Ni1 Pd7 [Fm$\bar{3}$m] / r2SCAN / mean atoms-in-molecules (AIM) charge on Ni 0.46 e / mean atoms-in-molecules (AIM) charge on Pd -0.07 e
Np2OF8 [Immm] / r2SCAN+rVV10 / mean atoms-in-molecules (AIM) charge on Np 2.99 e / mean atoms-in-molecules (AIM) charge on O -0.97 e / mean atoms-in-molecules (AIM) charge on F -0.63 e
Cu1 Y1 Zr2 [P4mm] / r2SCAN / mean atoms-in-molecules (AIM) charge on Zr 0.15 e
C$_{22}$H$_{42}$Si$_{2}$ [P$\bar{1}$] / r2SCAN+rVV10 / mean atoms-in-molecules (AIM) charge on C -0.24 e
Sr5Co3F19 [Cc] / r2SCAN+U / mean atoms-in-molecules (AIM) charge on Sr 1.75 e / mean atoms-in-molecules (AIM) charge on Co 1.99 e / mean atoms-in-molecules (AIM) charge on F -0.77 e
Fe1 N2 Sr1 [P2$_{1}$/c] / r2SCAN / mean atoms-in-molecules (AIM) charge on Sr 1.52 e / mean atoms-in-molecules (AIM) charge on Fe 1.27 e / mean atoms-in-molecules (AIM) charge on N -1.39 e
Cr1 Np8 S17 [C2/m] / r2SCAN / mean atoms-in-molecules (AIM) charge on Cr 1.42 e / mean atoms-in-molecules (AIM) charge on Np 2.04 e / mean atoms-in-molecules (AIM) charge on S -1.05 e
C$_{6}$H$_{3}$OP [Pnma] / r2SCAN+rVV10 / mean atoms-in-molecules (AIM) charge on H 0.25 e
Co3 Cr8 Ni1 S16 [Pmm2] / r2SCAN / mean atoms-in-molecules (AIM) charge on Ni 0.82 e / mean atoms-in-molecules (AIM) charge on Co 0.95 e / mean atoms-in-molecules (AIM) charge on Cr 1.41 e / mean atoms-in-molecules (AIM) charge on S -0.94 e
Fe5 Si3 U1 [P4/mmm] / r2SCAN / mean atoms-in-molecules (AIM) charge on U 1.47 e / mean atoms-in-molecules (AIM) charge on Fe 0.00 e / mean atoms-in-molecules (AIM) charge on Si -0.48 e
Co1 Fe1 O6 Y2 [C2/m] / r2SCAN+U / mean atoms-in-molecules (AIM) charge on Y 2.24 e / mean atoms-in-molecules (AIM) charge on Co 1.53 e / mean atoms-in-molecules (AIM) charge on Fe 1.91 e / mean atoms-in-molecules (AIM) charge on O -1.32 e
Cu3 F8 Na1 [C2/m] / r2SCAN / mean atoms-in-molecules (AIM) charge on Na 0.91 e / mean atoms-in-molecules (AIM) charge on Cu 1.56 e / mean atoms-in-molecules (AIM) charge on F -0.70 e
Rb4UPu3S8 [R-3m] / r2SCAN+rVV10 / mean atoms-in-molecules (AIM) charge on Rb 0.79 e / mean atoms-in-molecules (AIM) charge on U 1.99 e / mean atoms-in-molecules (AIM) charge on Pu 1.79 e / mean atoms-in-molecules (AIM) charge on S -1.32 e
Br3 Ce2 O1 [C2/m] / r2SCAN+rVV10 / mean atoms-in-molecules (AIM) charge on Ce 1.75 e / mean atoms-in-molecules (AIM) charge on O -1.38 e / mean atoms-in-molecules (AIM) charge on Br -0.71 e
RbUS2 [R-3m] / r2SCAN+rVV10 / mean atoms-in-molecules (AIM) charge on Rb 0.79 e / mean atoms-in-molecules (AIM) charge on U 1.91 e / mean atoms-in-molecules (AIM) charge on S -1.35 e
Ag1 Br6 Cs1 Os1 [P312] / r2SCAN+rVV10 / mean atoms-in-molecules (AIM) charge on Cs 0.87 e / mean atoms-in-molecules (AIM) charge on Ag 0.54 e / mean atoms-in-molecules (AIM) charge on Os 1.15 e / mean atoms-in-molecules (AIM) charge on Br -0.43 e
cobaltic fluoride [P3$_{1}$21] / r2SCAN+U / mean atoms-in-molecules (AIM) charge on Co 2.05 e / mean atoms-in-molecules (AIM) charge on F -0.68 e
Ba1 Ce1 Ni1 Se4 [P2$_{1}$/m] / r2SCAN+rVV10 / mean atoms-in-molecules (AIM) charge on Ba 1.45 e / mean atoms-in-molecules (AIM) charge on Ce 1.83 e / mean atoms-in-molecules (AIM) charge on Ni 0.46 e / mean atoms-in-molecules (AIM) charge on Se -0.94 e
Al3 Pt1 Zr3 [Cmcm] / r2SCAN / mean atoms-in-molecules (AIM) charge on Pt -3.18 e / mean atoms-in-molecules (AIM) charge on Al -0.16 e
Rb2ScNpS4 [P2/m] / r2SCAN+rVV10 / mean atoms-in-molecules (AIM) charge on Rb 0.79 e / mean atoms-in-molecules (AIM) charge on Sc 1.89 e / mean atoms-in-molecules (AIM) charge on Np 1.88 e / mean atoms-in-molecules (AIM) charge on S -1.34 e
Cd1 Li2 Se4 U1 [P2/m] / r2SCAN / mean atoms-in-molecules (AIM) charge on Li 0.91 e / mean atoms-in-molecules (AIM) charge on Cd 0.90 e / mean atoms-in-molecules (AIM) charge on U 1.99 e / mean atoms-in-molecules (AIM) charge on Se -1.17 e
LiNp2I8 [P-1] / r2SCAN+rVV10 / mean atoms-in-molecules (AIM) charge on Li 0.91 e / mean atoms-in-molecules (AIM) charge on Np 1.85 e / mean atoms-in-molecules (AIM) charge on I -0.58 e
C1 N4 Pu2 [P$\bar{3}$m1] / r2SCAN / mean atoms-in-molecules (AIM) charge on Pu 2.17 e / mean atoms-in-molecules (AIM) charge on C 1.73 e / mean atoms-in-molecules (AIM) charge on N -1.52 e
In1 Ti2 Zr2 [I4/mmm] / r2SCAN / mean atoms-in-molecules (AIM) charge on Ti 0.19 e
La2CeAu2Zn2Si4 [Immm] / r2SCAN / mean atoms-in-molecules (AIM) charge on La 1.58 e / mean atoms-in-molecules (AIM) charge on Ce 1.56 e / mean atoms-in-molecules (AIM) charge on Au -1.44 e / mean atoms-in-molecules (AIM) charge on Zn -0.01 e / mean atoms-in-molecules (AIM) charge on Si -0.46 e
Cs2OsBrCl5 [I4mm] / r2SCAN+rVV10 / mean atoms-in-molecules (AIM) charge on Cs 0.87 e / mean atoms-in-molecules (AIM) charge on Os 1.46 e / mean atoms-in-molecules (AIM) charge on Br -0.47 e / mean atoms-in-molecules (AIM) charge on Cl -0.54 e
Rb3Ce3USe8 [R-3m] / r2SCAN+rVV10 / mean atoms-in-molecules (AIM) charge on Rb 0.80 e / mean atoms-in-molecules (AIM) charge on Ce 1.82 e / mean atoms-in-molecules (AIM) charge on U 2.00 e / mean atoms-in-molecules (AIM) charge on Se -1.23 e
Br3 H2 I1 U2 [P3m1] / r2SCAN+rVV10 / mean atoms-in-molecules (AIM) charge on U 1.88 e / mean atoms-in-molecules (AIM) charge on H -0.61 e / mean atoms-in-molecules (AIM) charge on I -0.57 e / mean atoms-in-molecules (AIM) charge on Br -0.66 e
Ba1 Fe1 H6 Rb1 [F$\bar{4}$3m] / r2SCAN / mean atoms-in-molecules (AIM) charge on Rb 0.78 e / mean atoms-in-molecules (AIM) charge on Ba 1.52 e / mean atoms-in-molecules (AIM) charge on Fe 0.70 e / mean atoms-in-molecules (AIM) charge on H -0.50 e
Fe1 Pd2 Se6 [C2/m] / r2SCAN+rVV10 / mean atoms-in-molecules (AIM) charge on Fe 0.90 e / mean atoms-in-molecules (AIM) charge on Pd 0.31 e / mean atoms-in-molecules (AIM) charge on Se -0.25 e
Bi1 Ca1 Mg14 [Amm2] / r2SCAN / mean atoms-in-molecules (AIM) charge on Mg 0.08 e
Ag2U3S8 [C2/m] / r2SCAN+rVV10 / mean atoms-in-molecules (AIM) charge on Ag 0.52 e / mean atoms-in-molecules (AIM) charge on U 2.14 e / mean atoms-in-molecules (AIM) charge on S -0.93 e